When Li4ScNbN4 [#10] is calculated with PBEsol, the average volume per atom is 9.4 Å^3/atom.